{"compound": "AgYLaCa", "space_group": "No. 99", "system": "(110) slab, t_film = 7.7 Å", "method": "HSE06", "computed band gap [eV]": 0.00}
{"compound": "baddeleyite-type hafnia", "system": "(100) slab, t_film = 15.1 Å", "method": "sX-LDA", "computed band gap [eV]": 4.88, "measured": "bulk HfO2 (monoclinic, P21/c): band gap = 6.0 eV (approximate)"}
{"compound": "Sn2Rh3CoSc2", "space_group": "No. 69", "method": "HSE06", "computed band gap [eV]": 0.00}
{"compound": "Sn2Ca2AsP", "system": "(110)-oriented film, t ≈ 12 Å, outermost Ca atoms replaced with Sr", "method": "HISS+SOC", "computed band gap [eV]": 0.00}
{"compound": "CmAs", "system": "(001) film, about 12 Å thick, with Y for the outermost Cm", "method": "HSE06", "computed band gap [eV]": 0.00}
{"compound": "Ba2Pt2In", "space_group": "C2/c", "system": "(100) surface, 10.1 Å film", "method": "HSE06", "computed band gap [eV]": 0.00}
{"compound": "GaAu", "system": "(10-10)-oriented film, t ≈ 10 Å, outermost Ga atoms replaced with Si", "method": "vdW-DF-cx", "computed band gap [eV]": 0.00}
{"compound": "InAuNi2", "space_group": "No. 183", "system": "(10-10) slab, t_film = 14.6 Å", "method": "HSEsol", "computed band gap [eV]": 0.00}
{"compound": "BiSbSe3", "space_group": "No. 31", "system": "2D sheet, 3 layers thick", "method": "HSEsol", "computed band gap [eV]": 1.23}
{"compound": "Al9W2Ti", "space_group": "No. 69", "method": "OFR2", "computed band gap [eV]": 0.00}
{"compound": "RuCo2PtAl4", "system": "(11-20) film, about 8 Å thick ({110} on the underlying cubic axes)", "method": "HSE06", "computed band gap [eV]": 0.00}
{"compound": "Co2Ge3O8", "space_group": "No. 12", "method": "r²SCAN+rVV10", "computed band gap [eV]": 1.62}
{"compound": "TiAsS4", "space_group": "No. 10", "system": "2D sheet, 1 monolayer", "method": "rev-vdW-DF2", "computed band gap [eV]": 0.00}
{"compound": "AlHf4P", "space_group": "No. 124", "system": "(101) slab, t_film = 4.1 Å", "method": "HSE06", "computed band gap [eV]": 0.00}
{"compound": "Y2ScIrGa3Ge2", "space_group": "Amm2", "method": "LDA", "computed band gap [eV]": 0.00}
{"compound": "Ta2MoN3", "space_group": "P-6m2", "system": "(11-20) surface, 8.7 Å film", "method": "HISS", "computed band gap [eV]": 0.00}